TaAs (I41md), free-standing 0.43 nm diameter [110] nanowire, 4 atoms per repeat, as Ta2As2 by RPBE on rescaled r2SCAN geometries -> largest atomic magnetic moment 0.72 μB, lowest atomic magnetic moment (negative if opposed to the largest) -0.72 μB, net sum of the atomic magnetic moments (per 4-atom cell) 0.00 μB
sinoite (Si2ON2), Si-site Li (Li_Si) by r²SCAN -> distance from the Li atom to its nearest neighbour, O (charge +3) 1.79 Å, displacement of the Li atom from the lattice site (charge +3) 2.57 Å, distance from the Li atom to its nearest neighbour, O (charge +1) 1.83 Å, displacement of the Li atom from the lattice site (charge +1) 3.00 Å, distance from the Li atom to its nearest neighbour, O (charge 0) 1.73 Å, displacement of the Li atom from the lattice site (charge 0) 0.11 Å
wz-AlN with B on 16.7% of all cation sites, ordered into alternate cation layers along c, Al40B8N48 cell at its equilibrium lattice parameters by r2SCAN+rVV10 -> mean Born effective charge of Al (perpendicular to c) 2.55 e, mean Born effective charge of Al (along c) 2.74 e, mean Born effective charge of B (perpendicular to c) 2.31 e, mean Born effective charge of B (along c) 2.33 e, mean Born effective charge of N (perpendicular to c) -2.51 e, mean Born effective charge of N (along c) -2.67 e
a-InGaZnO4 model prepared by cooling at 3 K/ps, Ga atom (bonded to 4 O; 2.88 Å from the defect) at an O vacancy (charge +2; the missing O was bonded to 2 In, 1 Ga and 1 Zn; nearest metals In at 2.4 Å, In at 2.5 Å, Zn at 2.5 Å, Ga at 2.9 Å and Ga at 3.4 Å) by r²SCAN (remark: not checked against measurements; a learned potential made the glass; without the cell's charged background, about 0.2 eV higher per unit of positive charge; with the core hole its sign may differ) -> initial-state Ga 1s binding-energy shift (relative to its element's mean in the defect-free film) 0.38 eV, initial-state Ga 1s binding-energy shift (relative to the same atom without the defect) -0.02 eV
ferroelectric Pca2_1 Hf0.5Zr0.5O2(001) film sandwiched between Re(0001) electrodes under short-circuit conditions, film thickness 8 cation planes, ordered cation arrangement, misfit strain taken up by hcp Re, sharp interfaces, no domain walls, P measured from cubic fluorite by PBEsol with a finer k-mesh on r2SCAN+rVV10 geometries (remark: the same calculation in HSE06 missed its lab check; the electrode is strained by up to 5.5%) -> electron barrier (interface that the polarization points away from) 1.42 eV, electron barrier (interface that the polarization points toward) 1.96 eV, hole barrier (interface that the polarization points away from) 2.64 eV, hole barrier (interface that the polarization points toward) 2.11 eV
amorphous SiO2 with one OH group to six Si (modelled as Si36O75H6), reaction Si-OH + H2O → Si-OH + H2O of one molecule with one Si-OH bond, at one 1.62 Å bond picked as typical, with the attacked Si bonded to 4 O, and the leaving O to 1 H and 1 Si at an angle of 118° to the bond by r2SCAN on r2SCAN+rVV10 geometries (remark: the same calculation in r2SCAN+rVV10 missed its lab check on reaction energies; the glass is a bond-switching model; an exchange, so it measures only a rearrangement of the glass) -> reaction energy (from the free gas and the empty glass, with the by-product removed to the gas, negative if favourable) 0.00 eV
alpha-Al2O3 (R-3c), interstitial He, in the lowest form on its migration path by GGA-PBEsol (remark: not checked against measurements) -> lowest principal value of the elastic dipole (positive if it expands the crystal) (charge 0) 4.1 eV, middle principal value of the elastic dipole (positive if it expands the crystal) (charge 0) 4.1 eV, highest principal value of the elastic dipole (positive if it expands the crystal) (charge 0) 5.3 eV
cleavage of the In–P bond by aqueous OH⁻ in the In(OH)2(H2O)-PH2 cluster model of InP, with 3 extra water molecules treated explicitly, 1 mol L⁻¹ etchant, via hydrolysis by r2SCAN-D4/SMD//B3LYP-D4 (remark: this method missed its lab check; includes the metal's uptake of water; the metal may hold too few waters) -> Gibbs energy of the reactant complex relative to the separated reactants (25 °C) -42.7 kJ/mol, Gibbs energy of the first transition state relative to the separated reactants (In-O forms and In-P breaks, 25 °C) 70.7 kJ/mol, Gibbs energy of the intermediate relative to the separated reactants (with the bond broken and no new group other than water on the metal, 25 °C) 51.8 kJ/mol, Gibbs energy of the second transition state relative to the separated reactants (H transfer, 25 °C) 48.6 kJ/mol, Gibbs energy of the product complex relative to the separated reactants (25 °C) -4.3 kJ/mol